Simulation summary

1. CuAl3P2Se2 (space group P-4m2), holes: HSE06 + SOC thermoelectric power at 300 K and a carrier density of 1e+18 cm⁻³ 591 μV K⁻¹, thermoelectric power at 300 K and a carrier density of 1e+19 cm⁻³ 396 μV K⁻¹, thermoelectric power at 300 K and a carrier density of 1e+20 cm⁻³ 220 μV K⁻¹, thermoelectric power at 300 K and a carrier density of 1e+21 cm⁻³ 97 μV K⁻¹
2. InSb2S4Cl (space group C2/m, No. 12): r2SCAN+rVV10 and r2SCAN wavenumber of the most intense infrared band 114 cm⁻¹, absolute infrared intensity of the most intense band 1715 km/mol, total infrared absorption intensity 4669 km/mol, frequency of the highest polar LO mode 348 cm⁻¹
3. NaTbSe2 (space group R-3m): r2SCAN and r2SCAN+rVV10 static dielectric constant κ 13
4. GaFe (space group R-3m, No. 166): r²SCAN vibrational Helmholtz energy A_vib at 50 K 32 meV atom⁻¹, vibrational Helmholtz energy A_vib at 100 K 29 meV atom⁻¹, vibrational Helmholtz energy A_vib at 200 K 12 meV atom⁻¹, vibrational Helmholtz energy A_vib at 298 K -16 meV atom⁻¹, vibrational Helmholtz energy A_vib at 600 K -145 meV atom⁻¹, vibrational Helmholtz energy A_vib at 1000 K -375 meV atom⁻¹